Simulation summary

When a neutral vacant As site (site 4 of 4) in Ga3In2PAs4 (Cm, monoclinic) (30-atom supercell) is calculated with DFT (PBEsol) (remark: doubtful), the total spin magnetic moment of the cell is 0.303 μ_B and the maximum atom-resolved spin moment is 0.027 μ_B.
We ran PBE0@PBE on a (11-20) film of AlBN2 (about 7 Å thick (on the ordered crystal's own axes), with In for the outermost Al) and found that its calculated minimum direct band gap is 2.664 eV.
We ran r2SCAN meta-GGA on Fe-site Zn in NiCo2Fe (P4/mmm, tetragonal) (with 25% zinc) and found that its DOS within ~0.4 eV of E_F is 0.750 states/eV per atom, its spin polarization near the Fermi level is -64.01 %, its total spin magnetic moment of the cell is 24.64 μ_B and its maximum atom-resolved spin moment is 2.916 μ_B.
We ran DFT (PBE) on the (100) surface of YInN2 (P4/nmm) (8.6 Å film) and found that its specific surface energy is 1.76 J/m².
When a (0001)-oriented dhcp cobalt metal surface (4.0 Å thick) is calculated with DFT-LDA, the magnetic moment per atom is 1.65 Bohr magnetons per atom.
We ran DFT (PBEsol) on AlGa2PSb2 (P3m1, trigonal) and found that its DOS within ~0.4 eV of E_F is 0.060 states/eV per atom.
When 1T-platinum(IV) selenide is calculated with DFT-LDA, the density of states at the Fermi level is 0.272 states/eV per atom and the average Fermi velocity is 4.124 10⁵ m/s.
When Fe substituting for Ir in IrO2 (P42/mnm) (1 in 8) is calculated with r²SCAN+rVV10, the DOS within ~0.4 eV of E_F is 0.451 states/eV per atom, the spin polarization near the Fermi level is -0.89 %, the total spin magnetic moment of the cell is 1.056 μ_B and the maximum atom-resolved spin moment is 1.300 μ_B.
When neutral interstitial Cu in cubic cadmium difluoride (24-atom supercell) is calculated with DFT (PBE), the max. displacement of host atoms is 0.080 Å.
We ran PET-MAD-S 1.6 (machine-learned potential) on SrBaF4 (R-3m, rhombohedral) (remark: without LO-TO splitting) and found that its highest-frequency Γ mode without LO–TO splitting is 305 cm^-1.
We ran revPBE on a (11-20)-oriented ZnCdPF surface (P-6m2, hexagonal) (6.1 Å thick) and found that its ionisation energy is 5.28 eV.
When a neutral vacant Ga site (site 4 of 9) in Ga9In2YN12 (P1, triclinic) (24-atom supercell) is calculated with DFT-LDA, the total spin magnetic moment of the cell is 3 μ_B and the maximum atom-resolved spin moment is 0.747 μ_B.